Computed values

SevenNet-l3i5 (machine-learned potential) run on AlGa₂PdPt₂Ti₃ (Amm2) finished: Hill shear modulus = 27.97 GPa, Hill-averaged Young's modulus = 78.10 GPa, Poisson's ratio from the Hill-averaged bulk and shear moduli = 0.396, isotropic aggregate VP = 4.157 km s⁻¹, polycrystalline shear wave velocity = 1.724 km s⁻¹, θD^el = 231.3 K
r2SCAN meta-GGA run on Al₂Te₃ (aluminium telluride) (Cc), P = 1 GPa finished: lowest ω_opt(Γ) (< 0 if imaginary) = 46.12 cm^-1, average high-frequency dielectric constant = 7.312, zero-frequency electronic refractive index (directional average) = 2.704
r2SCAN meta-GGA run on CsF₆LiSn (P312) finished: lowest ω_opt(Γ) (< 0 if imaginary) = 48.84 cm^-1, average high-frequency dielectric constant = 1.943, zero-frequency electronic refractive index (directional average) = 1.394, birefringence Δn (ne − no) = 0.002
PBEsol+SOC run on Co₄Ir₃Ni (C222) finished: magnetization M = 0.8 μB/atom
HSE06 hybrid DFT run on MoN₃Y (Ama2), +1.5% (010) biaxial strain finished: calculated lowest direct band-gap energy E_dir = 2.180 eV
r2SCAN meta-GGA run on Lu3Zn2Ga (P4/mmm) finished: ρλ along the c-axis = 15.54 10⁻¹⁶ Ω m²
HSE06 hybrid DFT run on BaPt₂Zn₂ (I4/mmm), P = 2 GPa finished: average volume per atom = 21 Å³/atom
mBJ run on C40 chromium disilicide (P6₂22), ε = -3.6% along [0001], all other strain components zero finished: calculated band gap = 0.5 eV; vs measured: unstrained CrSi2 (C40, P6222): band gap = 0.35 eV (single crystal)